{"formula": "rhombohedral FeBiO3", "case": "biaxially strained by +2% in the (10-10) plane, cell otherwise fixed", "experiment": "unstrained FeBiO3 (R3c): highest zone-centre phonon = 598.84 cm⁻¹ (E mode, highest Raman-active mode)", "xc": "PET-OMat-S (machine-learned potential)", "remark": "without LO-TO splitting", "highest Γ-point phonon frequency [cm^-1]": 596}
{"formula": "2H-YCuO2", "sg": "P63/mmc", "case": "-1.6% uniaxial strain along [0001]", "xc": "DFT-PBEsol", "remark": "without LO-TO splitting", "highest Γ-point phonon frequency [cm^-1]": 750}